Computed values

Experiment gives MgMoO4 (C2/m) a static permittivity of 7.07 (ceramic, at microwave frequency). r2SCAN+D3 gives wolframite-type MgMoO4 (space group P2/c) a static dielectric constant κ of 14.2.
RPBE gives BiMg2VO6 (space group Pnma) a static dielectric constant κ of 12.5.